Computed values

With PET-OMat-S+D3(BJ) (machine-learned potential), we obtain for Hf5SSe9 (Cm) (remark: without LO-TO splitting) a top zone-centre optical mode of 291 cm^-1.